SmSbO4 [P21/c] by DFT-r2SCAN -> principal EFG component Vzz at the Sb site 6.60 ×10²¹ V/m², asymmetry parameter of the electric field gradient at Sb 0.31, Sb NQCC (absolute value) 86.7 MHz, max. NQR freq. (Sb) 25.5 MHz